DFT results

* Sn₆C₅Ge (R3, No. 146): r2SCAN+rVV10 (remark: doubtful: it includes the strain energy of another functional's geometry) E_f 0.70 eV per atom